DFT-HSE06 gives O6Si2Zr [C2/c, no. 15] a calculated lowest direct band-gap energy E_dir of 6.955 eV.